Compound  Case  Method  Remark  Result
single gas-phase pair of neutral Ru and Xe atoms  lowest electronic state found, relative to the separate atoms  scalar-relativistic PBE0  not checked against measurements  potential energy of interaction with the atoms 0.8 Å apart 662.7 eV; potential energy of interaction with the atoms 0.9 Å apart 421.0 eV; potential energy of interaction with the atoms 1 Å apart 273.9 eV; potential energy of interaction with the atoms 1.1 Å apart 178.6 eV; potential energy of interaction with the atoms 1.2 Å apart 117.4 eV; potential energy of interaction with the atoms 1.3 Å apart 77.53 eV
surface reaction H2* + I* → HI* + H* on the N/Ti-terminated TiN(100) surface  -  optB88-vdW//rev-vdW-DF2  the same calculation in rev-vdW-DF2 missed its lab check; no saddle, and the path may rise further; the top lies below the separated reactants or products  maximum energy along the proposed reaction path, relative to the separately adsorbed reactants 1.83 eV
a-HfO2 on a-InGaZnO4  Zn atom (bonded to 4 O at 1.88 to 2.17 Å; at the interface) in a stack  PBEsol ΔSCF on HSE06 geometries  atoms' shifts narrowly missed their lab check; one small model of the interface  Zn 2p binding energy shift relative to the average inside the amorphous InGaZnO4 -0.07 eV; initial-state (IS) term of the Zn 2p core-level shift (CLS) with the mean line inside the amorphous InGaZnO4 taken as zero 0.08 eV; total minus initial-state Zn 2p core-level shift (both relative to the mean line inside the amorphous InGaZnO4) -0.15 eV
gaseous MoH2Cl4  name: tetrachlorodihydridomolybdenum  ωB97M-V//ωB97X-D3(BJ)  not checked against measurements  vertical detachment energy (VDE) of the structurally rearranged anion 3.41 eV
SiF2I_ad → SiF2_ad + I_ad on PtSi (011) (Si-terminated, axes b < a < c)  -  rev-vdW-DF2  -  breaking Si-I bond distance at the TS 2.92 angstrom; imaginary frequency of the transition state (magnitude, rigid slab) 95 1/cm; net adsorbate charge at the transition state from Bader analysis 0.01 e; ΔZPE‡ (forward) -0.02 eV
gaseous ZrH2F  name: fluorodihydridozirconium  ωB97X-D3(BJ)  -  harmonic wave number ν̃ of vibration 1 of 6 in order of increasing energy 197 1/cm; harmonic wave number ν̃ of vibration 2 of 6 in order of increasing energy 398 1/cm; harmonic wave number ν̃ of vibration 3 of 6 in order of increasing energy 591 1/cm; harmonic wave number ν̃ of vibration 4 of 6 in order of increasing energy 706 1/cm; harmonic wave number ν̃ of vibration 5 of 6 in order of increasing energy 1640 1/cm; harmonic wave number ν̃ of vibration 6 of 6 in order of increasing energy 1661 1/cm
Al0.83Sc0.17N (wurtzite), Y content 2.08% of cation sites  stress-free, one quasi-random Al39Sc8YN48 cell  HSE06 on r2SCAN+rVV10 geometries  this method missed its lab check  computed band-gap energy (counting any defect levels) 5.06 eV
amorphous-phase In2O3  O atom (neighbours In at 2.04 Å (which has 5 O), In at 2.12 Å (6 O), In at 2.13 Å (5 O); 2.6 Å from the defect) at an O vacancy (charge +2; the missing O was bonded to 4 In; nearest metals In at 2.3 Å, In at 2.5 Å, In at 2.5 Å, In at 2.6 Å and In at 3.1 Å), 1 eV broadening, energy scale calibrated to ZnO's measured peak  r2SCAN with half a core hole  such values missed their lab check; a learned potential made the glass  rising-edge energy at 0.25 Mb in the O K-edge absorption spectrum 531.10 eV; normalized first moment of the O K-edge XAS spectrum over 528–548 eV 538.40 eV; oxygen K-edge absorption peak energy (1st of 4 peaks) 533.2 eV; O K-edge photoabsorption peak location (no. 2 of 4) 536.6 eV; position of the 3rd of 4 oxygen K-edge X-ray absorption peaks 540.2 eV; energy position of peak 4 of 4 in the O K-edge X-ray absorption near-edge structure 544.9 eV
OH⁻ formation from C(OH)2 by gas-phase DEA with loss of neutral C(OH)  -  PBE0-D3(BJ)//ωB97X-D3(BJ)  not checked against measurements  thermochemical threshold at 0 K 3.03 eV
Cr on free-standing pristine graphene under +6% biaxial strain (tensile)  where it lands, in a periodic sheet of 72 atoms  r2SCAN+rVV10  -  electron work function at the surface on the atom's side 4.08 eV
pristine (001) facet of C54-type TiSi2  N atom (bonded to 3 C, and to Ti of the surface) of intact adsorbed NMe3, coverage 0.64 per nm²  RPBE ΔSCF on r2SCAN+rVV10 geometries  its lab check passed, but had no case like this; the thin slab distorts; the surface is metastable, as it has a lower form  BE(N 1s) relative to the Fermi edge with single-line experimental calibration 400.74 eV
Si(100)-(2×1) passivated with one F per dimer atom (two per dimer)  etch step (*Ge)2SiF2 → the surface without it + SiF2(g) (SiF2 leaving; once the site has reacted with 1 F2; Ge in place of three of the site's Si neighbours), 1.18 nm² cell  r2SCAN+rVV10  this method missed its lab check on desorption  energy of reaction with the products at infinite separation 2.98 eV; product desorption energy 0.43 eV